With r2SCAN+rVV10, we obtain for lithium thallium neptunium selenide (Li2Tl3NpSe6) [C2/m] an electrons per atom (filled shells, Tl 6s) of 1.7, a band centre from the Fermi level (filled shells, Tl 6s) of -4.49 eV, an electrons per atom (filled shells, Tl 6p) of 1.1, an electrons per atom (filled shells, Np 6d) of 2.6, an electrons per atom (filled shells, Np 5f) of 3.9 and a band centre from the Fermi level (filled shells, Np 5f) of -1.25 eV. With r2SCAN, we obtain for lanthanum magnesium cobalt boride (La2MgCo5B2) [P4/mbm] a field gradient Vzz (La) of 37.5 ×10²¹ V/m², a field gradient's asymmetry (La) of 0.36, a quadrupole coupling size (La) of 187 MHz, a highest NQR line (La) of 39.5 MHz, a field gradient Vzz (Mg) of 0.45 ×10²¹ V/m² and a field gradient's asymmetry (Mg) of 0.42. With r2SCAN+rVV10, we obtain for K2Ge3Te5 [C2/m] an electrons per atom (filled shells, K 3p) of 6.0, a band centre from the valence band top (filled shells, K 3p) of -14.33 eV, an electrons per atom (filled shells, Ge 4s) of 1.7, a band centre from the valence band top (filled shells, Ge 4s) of -7.71 eV, an electrons per atom (filled shells, Ge 4p) of 2.2 and an electrons per atom (filled shells, Te 5s) of 1.8. With r2SCAN+rVV10, we obtain for RbSmS4 [P4/nbm] an electron effective mass of 0.61 m_e.